Simulation summary

Ba4Au3 (No. 166); r2SCAN+rVV10; E_f -0.6 eV/atom
TaTi5In2 (No. 139); DFT-HSE06; V/N 18 Å³/atom
Pd2InGa (No. 123); PET-MAD-S 1.6 (machine-learned potential) (remark: without LO-TO splitting); highest Γ-point phonon frequency 183 1/cm
V4N2PAs (P-6m2), (11-20) surface, 6.0 Å film; optB88-vdW (remark: doubtful: it includes the strain energy of another functional's geometry); specific surface energy 1.8 J/m^2